{"compound": "Ce3In", "space_group": "Pm-3m", "method": "PBE", "calculated energy gap [eV]": 0.0, "measured": "band gap 0 eV (Cu3Au type, a metal, no gap)"}
{"compound": "ThNiSb", "space_group": "Pnma", "method": "r²SCAN", "calculated energy gap [eV]": 0.0}
{"compound": "orthorhombic LiInS2", "method": "DD-r²SCANH with spin-orbit coupling", "calculated energy gap [eV]": 4.1, "measured": "band gap 3.56 eV (298 K)"}
{"compound": "Li2CoH5", "space_group": "Cmcm", "method": "PBE", "calculated energy gap [eV]": 0.6}
{"compound": "TiMn6Ir6", "space_group": "Cmmm", "method": "r²SCAN", "calculated energy gap [eV]": 0.0}
{"compound": "KCaF3 fluoroperovskite", "space_group": "Pm-3m", "method": "GW (G0W0@r²SCAN)", "calculated energy gap [eV]": 10.8, "measured": "KCaF3 (Pnma): band gap 10.86 eV"}
{"compound": "RbAuC8", "space_group": "P3m1", "method": "r²SCAN+rVV10", "calculated energy gap [eV]": 0.0}
{"compound": "orthorhombic SnSe", "space_group": "Pnma", "method": "optB86b-vdW", "calculated energy gap [eV]": 0.5, "measured": "band gap 0.9 eV (Pnma, indirect)"}
{"compound": "ScNiP", "space_group": "P63/mmc", "method": "LDA", "calculated energy gap [eV]": 0.0}
{"compound": "TlYbCl3", "space_group": "Pnma", "method": "HSE06", "calculated energy gap [eV]": 2.6}
{"compound": "CaEu(CO3)2", "space_group": "P21/m", "method": "r²SCAN", "calculated energy gap [eV]": 1.4}
{"compound": "Ag2ZnGeTe4", "space_group": "I-4", "method": "HSE06", "calculated energy gap [eV]": 0.9}